When a neutral Au vacancy (6-fold site) in Au5AgGa2 (space group I4/mcm) (32-atom cell) is calculated with GGA-PBEsol, the D(E) averaged from about 0.4 eV below to about 0.4 eV above E_F is 0.268 states/eV per atom.